DFT results

Task: estimate the GW (G₀W₀@PBE) result for ReO3-type WO3 (+1.6% [001] uniaxial strain).
Answer: calculated band gap 1.02 eV
Measurements on unstrained WO3 (phase not stated) find a band gap of 2.8 eV (orthorhombic).

Task: estimate the LDA result for HfGeSi2O8 [I-4m2] (on the lattice of HfSnSi2O8).
Answer: directionally averaged hole effective mass (harmonic mean) 2.334 mₑ

Q: What does MS2 give for TiMo [Pm-3m, no. 221]?
A: The electronic density of states near the Fermi level (within about 0.2 eV) is 1.772 states/eV per atom and the Fermi velocity averaged over the Fermi surface is 4.090 10⁵ m/s.

Task: estimate the PET-OMat-S (machine-learned potential) result for HfZr2Ti3N6 [C2/m, no. 12] (under biaxial strain of -1.5% in the (001) plane, other dimensions fixed).
Answer: elastic strain energy 9.843 meV per atom and mean in-plane stress σ∥ (positive = tensile) -9.874 GPa

Task: estimate the MS2 result for Ga8PAs7 [Pm] (remark: doubtful: it includes the strain energy of another functional's geometry).
Answer: E_f -0.34 eV atom⁻¹

Q: What does GGA-PBE give for Pt4Zn3Ga3 [P2/m]?
A: The average volume per atom is 16.7 Å³ per atom.

Q: What does MACE-MPA-0 (machine-learned potential) give for Pt2Ni2SiGe3 [Pm, no. 6] (under biaxial strain of +2% in the (001) plane, other dimensions fixed)?
A: The elastic strain energy is 11.43 meV per atom and the mean in-plane stress σ∥ (positive = tensile) is 5.812 GPa.

Task: estimate the r²SCAN+rVV10 result for BVC2 [P63mc, no. 186].
Answer: E_f 0.34 eV atom⁻¹